Computed values

Task: estimate the r²SCAN result for SrAs2Se3S (P1) (P1 order with 36% unlike pairs).
Answer: total energy with respect to the P1 configuration with 54% unlike-atom pairs 14.77 meV per atom